Simulation summary

r²SCAN+rVV10+SOC gives HfTiTe2 (P-62m) an energy of mixing from TiTe and HfTe in the P-6m2 structure of 16.04 meV/atom.
HSE06 predicts that hafnium titanium telluride (HfTi2Te3) (No. 190) has an energy of mixing from TiTe and HfTe in the P-6m2 structure of 15.90 meV/atom.